DFT results

hexagonal Tm$_2$In in No. 194, compare: mixture by PBEsol (remark: 4f moments left out) => maximum local magnetic moment (PBEsol) 0.00 μB